{"compound": "Hf3ZrN", "space_group": "Cm", "system": "dilute Mg solute", "method": "LDA", "heat of solution of Mg on Zr's site [eV]": 0.52, "heat of solution of Mg on Zr's site at saturation [eV]": 0.53, "change of volume by one atom of Mg on Zr's site [Å³]": -1.2}